DFT results

hybrid DFT (HSE06) run on Nb2NiBi (space group P2_1/m), (010) in-plane biaxial strain of -0.5% finished: density of states within about 0.2 eV of the Fermi level = 0.509 states/eV per atom, energy relative to the unstrained cell = 0.204 meV/atom, mean in-plane stress, positive in tension = -0.511 GPa